DFT results

Q: What does DFT-r2SCAN give for alpha-Bi2O2(SeO3)?
A: The energy required to separate the solid into free neutral atoms is 3.86 eV per atom.